initially bare RuAl(110), after adsorbing 1.0 Br per nm², 1.00 nm² cell / r²SCAN+rVV10 (remark: from a provisional projection; r2SCAN+rVV10's magnetism here may be an artefact) / mean Br-Ru ICOHP for added bromine bonded to 2 Ru -1.88 eV / average Br–Ru ICOBI of added Br atoms coordinated to 2 Ru 0.32